First-principles data

[PBE+D3] monoclinic In3Sb3SeTe4S4 in Cm: V/N = 28 Å3/atom
[PBE] monoclinic Hf4S5Se2Te in Cm: V/N = 25 Å3/atom